According to PBEsol+DMFT, Ru₃CoNi₂ (space group Pmmm, No. 47) (on the lattice of Fe3CoNi2) has a largest screened d-shell local moment in the paramagnetic phase of 0.391 Bohr magnetons, a largest instantaneous d-shell magnetic moment of 1.542 Bohr magnetons and a ratio of the quasiparticle effective mass to the band mass of 1.401.

According to r2SCAN, Hf2Mn3Ga (space group R-3m) (+0.5% biaxial strain in the (0001) plane) has a mean density of states in a window of roughly ±0.2 eV centred on EF of 0.796 states/eV per atom, a strain energy Es of 0.846 meV per atom and a mean biaxial stress (tension positive) of 1.905 GPa.

According to HSE06, Te₂O₂I₇Br (space group P1, No. 1) has a calculated E_gap of 2.10 eV.

According to PBEsol, Mg₃Nb₂O₈ (space group C2/m, No. 12) has a lowest q = 0 optical phonon frequency ν_opt (minus sign if imaginary) of 118.7 cm⁻¹, a direction-averaged optical dielectric constant of 3.684 and a direction-averaged n(0) of 1.919.

At the LDA level, GaB2NP2 (space group P3m1) (remark: doubtful) shows a me* of 0.25 m_e.

According to PBEsol, Rb₃KS₂ (space group P-4m2, No. 115) has a hole effective mass mh* harmonically averaged over directions of 2.493 m_e, a Hill shear modulus of 8.24 GPa, a Hill Young's modulus EH of 21.48 GPa, a C11 of 28.80 GPa and a C12 of 14.73 GPa.

According to LDA, RuRh₂Al₃ (space group P4/mmm, No. 123) has an average volume per atom of 12.9 Å^3/atom.

According to PBEsol, In₂PBi (space group I-42d, No. 122) has a lowest q = 0 optical phonon frequency ν_opt (minus sign if imaginary) of 31.64 cm⁻¹.

At the r2SCAN-L level, A15 Mo₃Sn (space group Pm-3n, No. 223) shows a formation energy per atom of 0.07 eV/atom.

According to r2SCAN+rVV10, Ti₂HgCl₄ (space group C2/m, No. 12) (at 2 GPa) (remark: without LO-TO splitting) has a highest-frequency Γ mode without LO–TO splitting of 406 cm⁻¹.

According to LDA, InGaAl₂Sb₃As (space group Cm, No. 8) has an average volume per atom of 28.1 Å^3/atom.

According to PBEsol, In₃Al₂GaSb₆ (space group P31m, No. 157) (+0.75% biaxial strain in the (0001) plane) (remark: doubtful: the gap is so narrow that the bands may be crossed or inverted) has a calculated E_gap of 0.07 eV.